r2SCAN gives a neutral Mg vacancy in Mg5Tl2In12Si5Sb2As2P20 in C2 (remark: unsure) a change in net magnetic moment per vacancy of 0.00 μ_B. r2SCAN predicts that Hf₁₃Ta₂WC₉N₇ in P4/mmm, tetragonal has a net spin moment of 0.00 μB/atom. r2SCAN predicts that Sr5LaV2O7N3 in P21 has a volume per atom of 15.9 Å^3/atom. r2SCAN predicts that ZrTaC₂ in Fd-3m, cubic has a net spin moment of 0.00 μB/atom. r2SCAN gives Sc₂S₃ in R-3c, rhombohedral a volume per atom of 21.2 Å^3/atom. r2SCAN gives Cs₈Hf₂Zr₂Ti₁₁GeO₃₅Te in P1, triclinic an E_form of -3.02 eV atom⁻¹. r2SCAN predicts that KLiBa₇Al₁₂O₂₄Te in R3m, rhombohedral has a net spin moment of 0.00 μB/atom. r2SCAN+U gives Li₃MoO₄ in I-42m, tetragonal a volume per atom of 9.0 Å^3/atom. DD-RSH-CAM gives MgS₂O₇ in P1, triclinic a calculated DD-RSH-CAM minimum direct gap minus fundamental gap of 0.00 eV. r2SCAN gives the (0001) surface of CoNi2 in P63/mmc a surface energy γ of 1.97 J/m2. r2SCAN predicts that a (110) slab of Zn₈Be₈Ge₁₅RuN₃₂ in P-4, tetragonal has a surface energy γ of 1.95 J/m2. r2SCAN gives Ba₂Pt in Pnma, orthorhombic a density of 5.81 g cm⁻³, an energy relative to the most stable decomposition products of -34 meV/atom, an energy of cohesion of 3.97 eV atom⁻¹ and a D(E_F) of 0.41 per eV per atom. r2SCAN predicts that Ba3La2GeS4 in Cm has a net spin moment of 0.00 μB/atom. r2SCAN gives CaAg2O4 in I41/a a calculated smallest valence-to-conduction band separation at the same k-point of 1.43 eV. HSE06 gives TlAsO₃ in R-3, rhombohedral a calculated smallest valence-to-conduction band separation at the same k-point of 3.39 eV. r2SCAN gives Al₂V₄O₁₃ in C2/m, monoclinic a calculated smallest valence-to-conduction band separation at the same k-point of 1.13 eV. r2SCAN gives a (310) slab of LiCuSi₂B₁₂ in C2/m, monoclinic a surface energy γ of 2.35 J/m2. the study of adsorption in HSE06 (starting from r2SCAN's structures) gives the (110) surface of tetragonal TlInSe2 in I4/mcm a ΔE_O* (HSE06) of 2.10 eV, a ΔE_S* (HSE06) of 0.61 eV and a HSE06 adsorption energy of O relative to that of S of 1.49 eV. r2SCAN+rVV10 predicts that Al₁₅VTe₈S₁₆ in Pc, monoclinic (remark: the magnetic order is undecided) has a net spin moment of 0.05 μB/atom. HSE06 gives MgInAlP₂Se in Pc, monoclinic (carriers: holes) a smallest principal hole effective mass (HSE06) of 0.23 m_e, a largest eigenvalue of the HSE06 hole effective mass tensor of 37.26 m_e, an assured m*_DOS,h (HSE06) of 1.17 m_e, a hole Fermi surface complexity factor (HSE06) of 3.3, an assured N_v*K* for holes (HSE06) of 3.3 and a min[E_VB1(k) − E_VB2(k)] for the top two valence bands near the VBM (HSE06) of 0.06 eV. r2SCAN gives the (10-1) surface of Hg2CdZnS4 in P2 a surface energy γ of 0.42 J/m2. r2SCANh gives RbZn₃GaS₅ in C2/c, monoclinic a calculated smallest valence-to-conduction band separation at the same k-point of 3.46 eV and a density of 3.79 g cm⁻³. an optimally tuned hybrid with spin-orbit coupling predicts that PbBe₄TiO₇ in P6₃mc, hexagonal has a calculated band-gap energy of 4.63 eV. r2SCAN predicts that a (105) slab of W₅Si₆ in I4/mmm, tetragonal has a workfunction of 5.02 eV. the study of a defect (r2SCAN+rVV10, against HSE06's band edges) predicts that interstitial H in MgAl2SbAsSe4 in P3m1 has an E_form (mid-gap Fermi level, growth conditions favoring the defect) of 1.15 eV. the study of doping limits (r2SCAN, against HSE06's band edges) predicts that Y₃InO₆ in R-3, rhombohedral has an n-type pinning energy below the CBM of 0.85 eV and a p-type dopability limit above the valence band edge of 0.67 eV. r2SCAN predicts that ZnWN₂ in P6₃mc, hexagonal (temperature: 300) (remark: without scattering by electrons) has a largest eigenvalue of κ_lat (r2SCAN, phonon BTE, T = 300 K) of 31.84 W/m·K, an isotopically pure average lattice thermal conductivity at room temperature (r2SCAN, BTE) of 26.28 W/m·K, a lattice thermal conductivity along the a axis at room temperature from the Boltzmann transport equation with r2SCAN of 31.84 W/m·K, a lattice thermal cond. κ_latt ∥ b (T = 300 K, r2SCAN, Boltzmann eq.) of 31.84 W/m·K and a c-axis phonon thermal conductivity κ_ph at room temperature (Boltzmann transport equation, r²SCAN meta-GGA) of 12.08 W/m·K. r2SCAN predicts that SrNi₂B₂C in I4/mmm, tetragonal has a net spin moment of 0.00 μB/atom. r2SCAN predicts that V2W in I4/mmm has a B_0 of 230 GPa. HSE06 gives Hf7O13(CO3) in P21 a calculated band-gap energy of 5.82 eV. r2SCAN predicts that the (103) surface of Cu2Cd3Ge4S12 in I-4 has a surface energy γ of 0.49 J/m2. r2SCAN predicts that HfZnAsN in R-3m, rhombohedral has a B_0 of 124 GPa.